Calculated properties

## HfZr3O8 (I-42m)
HSE06 results
calculated band gap: 5.85 eV

## tetragonal ordered CdSn₀.₅Ge₀.₅As₂(100) (I-4, tetragonal), 15.1-Å-thick slab
EV93 results
valence band maximum below the vacuum level: 4.40 eV